The step along [011] on the (100) surface of Co in Fm-3m (unreconstructed, one layer high, from the vicinal (7 -1 1) surface with terraces 8.6 Å wide) was studied in DFT (PBEsol) (remark: such dipoles came out smaller than the few measured ones), where its step-edge dipole p_step per unit cell along the step (positive if the work function drops) equals 0.074 D.